Calculations on the NiAs/ZnTe(001) contact with r2SCAN yield an interface energy per unit area of 0.89 J/m^2.
Calculations on Im-3m W(110) on P61 In2Se3(10-10) with r²SCAN+rVV10 (remark: this method failed a lab check: work of separation) yield a work of separation per unit area of 2.31 J/m^2.
With a dielectric-dependent hybrid + spin-orbit coupling, we obtain for KNbO3/K0.5Ag0.5Ta0.25Sb0.75O3 grown on K0.5Ag0.5Ta0.25Sb0.75O3(001) a VBO (KNbO3 relative to K0.5Ag0.5Ta0.25Sb0.75O3) of -0.075 eV, a computed bandgap of KNbO3 of 2.954 eV and a computed bandgap of K0.5Ag0.5Ta0.25Sb0.75O3 of 2.792 eV.
With r²SCAN+rVV10, we obtain for TiSi2(001) (Fddd) covered by Nb(111) a work of separation per unit area of 3.80 J/m^2, a shortest interatomic distance across the interface of 2.45 angstrom and a contact potential Vc of 0.25 eV.
With r²SCAN+rVV10, we obtain for a Zn(0001)/Si-ended Ti3SiC2(0001) stack an interface separation energy of 1.90 J/m^2, a θc of 0 degrees and an interfacial spacing d of 2.18 angstrom.
Calculations on the CaMg2/AlN(10-10) contact with r2SCAN yield an interface energy per unit area of 1.53 J/m^2.
With r²SCAN+rVV10, we obtain for Sb2Te3(0001) covered by CoSi2(111) a shortest interatomic distance across the interface of 2.66 angstrom and a potential step due to the interface dipole of 0.80 eV.
With r2SCAN, we obtain for a HfZr/a-HfO2 gate stack (remark: a learned potential made the glass; this method failed a lab check: effective work function on HfO₂) an effective work function of 3.517 eV.